First-principles data

| formula | space group | system | functional | result |
|---|---|---|---|---|
| WMo2Co2 | I4mm, tetragonal | - | HSE06 | magnetic moment 0.4 μ_B/atom |
| Au5InGe | P4/mmm, tetragonal | substitutional Si on the In site, 1 in every 4 substituted | PBEsol | density of states within about 0.4 eV of the Fermi energy 0.323 states/eV per atom |
| PbB2O3F2 | P31m | neutral F vacancy, 24-atom cell | rSCAN | theoretical maximum gap around the Fermi energy 4.109 eV; theoretical gap between the highest occupied and lowest unoccupied levels 0.369 eV |
| Cs2LiAgTiTe4 | P2, monoclinic | - | PBEsol | volume per atom 35 A^3/atom |